Simulation summary

glassy InGaZnO4, O atom (bonded to 1 In and 3 Ga at 1.85 to 2.17 Å), defect-free, quenched sample 5 / r2SCAN with semicore states (remark: such values missed their lab check; a learned potential made the glass; the sign means little, as η is near 1) / C_Q(¹⁷O) -2.92 MHz